crystal & functional & remark & harmonic Gibbs free energy of adsorption at 10 Pa and 200 °C [eV] & harmonic Gibbs free energy of adsorption at 10 Pa and 300 °C [eV] & harmonic Gibbs free energy of adsorption at 10 Pa and 400 °C [eV] \\
\hline
CH3C(CH3)NH on the (321) surface of molybdenum & r2SCAN+rVV10//rev-vdW-DF2 & the same calculation in rev-vdW-DF2 missed its lab check on binding energies & -1.26 & -0.99 & -0.72 \\